Q: What does PBEsol give for Zn3SnSi2O8 (C2/m)?
A: The onset of strong absorption (10 per μm) is 2.598 eV, the reflectance at 589 nm is 15.56 %, the refractive index at 589 nm is 2.303, the extinction coefficient at 589 nm is 0.000, the refractive index at 193 nm is 2.015 and the extinction coefficient at 193 nm is 0.763.

Task: estimate the HSE06+D3 result for Ga6TeSe2S3 (P3m1, No. 156).
Answer: onset of strong absorption (10 per μm) 3.602 eV, reflectance at 589 nm 21.41 %, refractive index at 589 nm 2.722, extinction coefficient at 589 nm 0.030, refractive index at 193 nm 2.510 and extinction coefficient at 193 nm 2.420

Q: What does revTPSS give for PtN2O2 (R-3m, No. 166)?
A: The onset of strong absorption (10 per μm) is 2.436 eV, the reflectance at 589 nm is 22.16 %, the refractive index at 589 nm is 2.779, the extinction coefficient at 589 nm is 0.001, the refractive index at 193 nm is 1.773 and the extinction coefficient at 193 nm is 1.133.

Task: estimate the r²SCAN result for K2MgCl2I2 (I4/mmm, No. 139) (at p = 0.5 GPa).
Answer: onset of strong absorption (10 per μm) 5.729 eV, reflectance at 589 nm 8.694 %, refractive index at 589 nm 1.836, extinction coefficient at 589 nm 0.000, refractive index at 193 nm 2.731 and extinction coefficient at 193 nm 0.463

Task: estimate the r²SCAN result for lanthanum copper antimonide (La3Cu3Sb4) (I-43d, No. 220).
Answer: onset of strong absorption (10 per μm) 1.270 eV, reflectance at 589 nm 49.75 %, refractive index at 589 nm 4.298, extinction coefficient at 589 nm 2.479, refractive index at 193 nm 1.236 and extinction coefficient at 193 nm 2.310

Task: estimate the HSE06 result for ScAg2AsS4 (P2/m, No. 10).
Answer: onset of strong absorption (10 per μm) 2.040 eV, reflectance at 589 nm 40.58 %, refractive index at 589 nm 4.423, extinction coefficient at 589 nm 0.607, refractive index at 193 nm 1.617 and extinction coefficient at 193 nm 2.045

Task: estimate the r2SCAN50 result for KBa2O6Cl (R-3m, No. 166).
Answer: onset of strong absorption (10 per μm) 9.224 eV, reflectance at 589 nm 6.727 %, refractive index at 589 nm 1.700, extinction coefficient at 589 nm 0.000, refractive index at 193 nm 1.801 and extinction coefficient at 193 nm 0.000

Q: What does PBE0 give for Sc6TeO12 (R-3)?
A: The onset of strong absorption (10 per μm) is 7.105 eV, the reflectance at 589 nm is 10.39 %, the refractive index at 589 nm is 1.951, the extinction coefficient at 589 nm is 0.000, the refractive index at 193 nm is 2.448 and the extinction coefficient at 193 nm is 0.073.

Q: What does rev-vdW-DF2 give for ordered Mo0.5W0.5S2 (P-6m2, No. 187)?
A: The onset of strong absorption (10 per μm) is 1.974 eV, the reflectance at 589 nm is 42.24 %, the refractive index at 589 nm is 4.649, the extinction coefficient at 589 nm is 0.537, the refractive index at 193 nm is 1.646 and the extinction coefficient at 193 nm is 2.449.

Task: estimate the TASK result for Pb2HgO2Cl2 (C2/m) (+2.4% biaxial strain in the (010) plane).
Answer: onset of strong absorption (10 per μm) 4.290 eV, reflectance at 589 nm 12.34 %, refractive index at 589 nm 2.083, extinction coefficient at 589 nm 0.000, refractive index at 193 nm 2.350 and extinction coefficient at 193 nm 1.036

In the lab, GeTe (distorted rock-salt, R3m) shows a refractive index of 6 (electronic part, low-frequency (long-wavelength) limit).
Q: What does r²SCAN give for cubic GeTe (Fm-3m)?
A: The onset of strong absorption (10 per μm) is 0.521 eV, the reflectance at 589 nm is 77.84 %, the refractive index at 589 nm is 3.108, the extinction coefficient at 589 nm is 6.263, the refractive index at 193 nm is 1.870 and the extinction coefficient at 193 nm is 1.430.

Task: estimate the r²SCAN result for strontium bismuth oxide (SrBi2O6) (P-31m, No. 162) (+3% uniaxial strain parallel to [11-20]).
Answer: onset of strong absorption (10 per μm) 2.713 eV, reflectance at 589 nm 16.71 %, refractive index at 589 nm 2.376, refractive index at 193 nm 2.153 and extinction coefficient at 193 nm 0.685

Q: What does PBEsol give for LaBi2O4Cl (P4/mmm) (+0.5% biaxial strain in the (001) plane)?
A: The onset of strong absorption (10 per μm) is 3.406 eV, the reflectance at 589 nm is 21.03 %, the refractive index at 589 nm is 2.691, the extinction coefficient at 589 nm is 0.081, the refractive index at 193 nm is 1.774 and the extinction coefficient at 193 nm is 1.953.

Q: What does HSE06 give for MgTiSi2O7 (C2)?
A: The onset of strong absorption (10 per μm) is 5.210 eV, the reflectance at 589 nm is 8.656 %, the refractive index at 589 nm is 1.834, the extinction coefficient at 589 nm is 0.000, the refractive index at 193 nm is 1.823 and the extinction coefficient at 193 nm is 0.663.

Task: estimate the TPSS result for PbAg2GeO4 (I222, No. 23).
Answer: onset of strong absorption (10 per μm) 2.221 eV, reflectance at 589 nm 24.27 %, refractive index at 589 nm 2.890, extinction coefficient at 589 nm 0.362, refractive index at 193 nm 1.693 and extinction coefficient at 193 nm 1.060

When unstrained AgGaS2 (chalcopyrite, I-42d) is measured, the refractive index is 2.4 (mid-infrared).
Task: estimate the HSE06 result for chalcopyrite silver gallium sulfide (I-42d, No. 122) (+2.4% equibiaxial strain in (100)).
Answer: onset of strong absorption (10 per μm) 3.476 eV, reflectance at 589 nm 19.85 %, refractive index at 589 nm 2.607, extinction coefficient at 589 nm 0.002, refractive index at 193 nm 2.495 and extinction coefficient at 193 nm 1.369

Task: estimate the PBEsol result for sodium chromium hydride (Na3CrH6) (C2/m, No. 12).
Answer: onset of strong absorption (10 per μm) 3.315 eV, reflectance at 589 nm 12.51 %, refractive index at 589 nm 2.095, extinction coefficient at 589 nm 0.000, refractive index at 193 nm 1.695 and extinction coefficient at 193 nm 1.399

Task: estimate the r²SCAN result for palladium platinum cadmium oxide (Pd2PtCd2O8) (C2/m, No. 12) (with the lattice vectors of Pd2PtZn2O8).
Answer: onset of strong absorption (10 per μm) 2.004 eV, reflectance at 589 nm 31.63 %, refractive index at 589 nm 3.439, extinction coefficient at 589 nm 0.646, refractive index at 193 nm 1.600 and extinction coefficient at 193 nm 1.712

Task: estimate the r²SCAN result for monoclinic nickel tungstate (+2% equibiaxial strain in (010), other strain components zero).
Answer: onset of strong absorption (10 per μm) 3.122 eV, reflectance at 589 nm 22.48 %, refractive index at 589 nm 2.803, extinction coefficient at 589 nm 0.050, refractive index at 193 nm 1.633 and extinction coefficient at 193 nm 1.155

Q: What does r²SCAN give for Ruddlesden-Popper Ba2ZrO4 (+3% strain along [001], no Poisson relaxation)?
A: The onset of strong absorption (10 per μm) is 4.596 eV, the reflectance at 589 nm is 12.66 %, the refractive index at 589 nm is 2.105, the extinction coefficient at 589 nm is 0.000, the refractive index at 193 nm is 2.243 and the extinction coefficient at 193 nm is 1.023.

Task: estimate the HSE06 result for HfSn2SiO8 (Pmmn).
Answer: onset of strong absorption (10 per μm) 5.727 eV, reflectance at 589 nm 10.04 %, refractive index at 589 nm 1.927, extinction coefficient at 589 nm 0.000, refractive index at 193 nm 2.320 and extinction coefficient at 193 nm 0.299

Task: estimate the r²SCAN result for Fr2TeCl6 (Fm-3m, No. 225) (+1.6% equibiaxial strain in (110)).
Answer: onset of strong absorption (10 per μm) 3.205 eV, reflectance at 589 nm 12.67 %, refractive index at 589 nm 2.105, extinction coefficient at 589 nm 0.000, refractive index at 193 nm 0.265 and extinction coefficient at 193 nm 0.166

Q: What does HSE06 give for rubidium potassium sodium phosphide (RbKNaP) (P6_3mc, No. 186)?
A: The onset of strong absorption (10 per μm) is 2.106 eV, the reflectance at 589 nm is 27.25 %, the refractive index at 589 nm is 3.107, the extinction coefficient at 589 nm is 0.464, the refractive index at 193 nm is 0.728 and the extinction coefficient at 193 nm is 1.048.

In experiments on HfS2 (P-3m1), the refractive index is 2.49.
Task: estimate the GW (G0W0 from r2SCAN) result for hafnium disulfide (P-6m2, No. 187).
Answer: onset of strong absorption (10 per μm) 2.260 eV, reflectance at 589 nm 27.31 %, refractive index at 193 nm 3.048 and extinction coefficient at 193 nm 1.315

Task: estimate the HSE06 result for Pb2Li2STeF2 (P4mm, No. 99) (with the lattice vectors of Ba2Li2STeF2).
Answer: onset of strong absorption (10 per μm) 3.106 eV, reflectance at 589 nm 22.16 %, refractive index at 589 nm 2.778, extinction coefficient at 589 nm 0.011, refractive index at 193 nm 1.550 and extinction coefficient at 193 nm 1.204

Task: estimate the r²SCAN result for lead indium oxide (Pb3In2O6) (I4/mmm, No. 139).
Answer: onset of strong absorption (10 per μm) 2.635 eV, reflectance at 589 nm 23.12 %, refractive index at 589 nm 2.844, extinction coefficient at 589 nm 0.146, refractive index at 193 nm 2.279 and extinction coefficient at 193 nm 1.662

Q: What does r²SCAN give for barium strontium thallium iodide (BaSrTl2I6) (R3, No. 146) (+3% uniaxial strain parallel to [0001])?
A: The onset of strong absorption (10 per μm) is 4.161 eV, the reflectance at 589 nm is 12.04 %, the refractive index at 589 nm is 2.062, the extinction coefficient at 589 nm is 0.000, the refractive index at 193 nm is 1.500 and the extinction coefficient at 193 nm is 1.371.

Experimentally, unstrained HgSe (F-43m) has a refractive index of 3.46 (at 589 nm).
Q: What does DD-r2SCANH give for cinnabar-type mercury selenide (strained +3.6% in shear between [11-20] and [1-100])?
A: The onset of strong absorption (10 per μm) is 2.626 eV, the reflectance at 589 nm is 31.71 %, the refractive index at 589 nm is 3.572, the extinction coefficient at 589 nm is 0.132, the refractive index at 193 nm is 1.204 and the extinction coefficient at 193 nm is 2.006.

Q: What does sX-LDA give for iridium tin telluride (IrSnTe) (P2_1/c, No. 14)?
A: The onset of strong absorption (10 per μm) is 1.132 eV, the reflectance at 589 nm is 47.79 %, the refractive index at 589 nm is 4.742, the extinction coefficient at 589 nm is 1.833, the refractive index at 193 nm is 1.340 and the extinction coefficient at 193 nm is 2.378.

Q: What does DD-PBE0 give for ordered ZnSe0.2Te0.8 (I-4, No. 82)?
A: The onset of strong absorption (10 per μm) is 2.946 eV, the reflectance at 589 nm is 26.35 %, the refractive index at 589 nm is 3.094, the extinction coefficient at 589 nm is 0.209, the refractive index at 193 nm is 2.024 and the extinction coefficient at 193 nm is 2.299.

Q: What does PBEsol give for monoclinic Ba2BiTaO6 (+1.5% uniaxial strain parallel to [001])?
A: The onset of strong absorption (10 per μm) is 3.219 eV, the reflectance at 589 nm is 20.11 %, the refractive index at 589 nm is 2.626, the extinction coefficient at 589 nm is 0.001, the refractive index at 193 nm is 1.776 and the extinction coefficient at 193 nm is 1.346.

Q: What does MS1 give for yttrium lutetium nitride (YLuN2) (P-3m1, No. 164) (at p = 12 GPa) (remark: doubtful: the cell isn't fully relaxed)?
A: The onset of strong absorption (10 per μm) is 1.016 eV, the reflectance at 589 nm is 26.50 %, the refractive index at 589 nm is 2.830, the extinction coefficient at 589 nm is 0.856, the refractive index at 193 nm is 2.454 and the extinction coefficient at 193 nm is 0.992.